Calculated properties

r2SCAN+rVV10 run on Ag8Hg7MoSb8Se16 [P1] finished: density = 7.22 g/cm³, cohesive energy = 2.62 eV/atom, states at Fermi level = 0.04 per eV per atom